DFT results

Calculations on AlVCl4I2 (space group C2/m) (on the lattice of VCrCl4I2) with PBEsol+DMFT yield a maximum dynamically screened moment of a d shell in the paramagnetic state of 2.064 μ_B and a max. d-shell μ_inst of 2.311 μ_B.